DFT results

* LaPtPO (P4/nmm): r2SCAN colour parameter L* 56, a* value -8, b* coordinate in CIELAB colour space -22, chroma (C*ab) 24
* Ba3Pt4Ge4 (Immm): r2SCAN colour parameter L* 79, a* value -6, b* coordinate in CIELAB colour space 20, chroma (C*ab) 21